| Crystal | System | Method | Remark | Result |
|---|---|---|---|---|
| baddeleyite-type hafnium(IV) oxide | iron in an interstitial position, charge +1, spin 3/2, about Ci symmetry, nucleus: O with 1 Fe at 2.04 Å and 3 Hf at 2.12 to 2.16 Å, 2.04 Å from the atom with the most spin, mean of 2 alike | r²SCAN on HSE06 geometries | - | eQV_zz/h at the ¹⁷O nucleus 1.63 MHz; atomic spin population (Voronoi partitioning) 0.047 electrons |
| α-quartz silicon(IV) oxide | silver-for-silicon substitution, charge -2, spin 1/2, about C2 symmetry, nucleus: O with 1 Si at 1.56 Å and 1 Ag at 1.99 Å, 1.99 Å from the atom with the most spin, mean of 2 alike | DD-PBE0 on HSE06 geometries | the sign means little, as η is near 1 | eQV_zz/h at the ¹⁷O nucleus -3.43 MHz |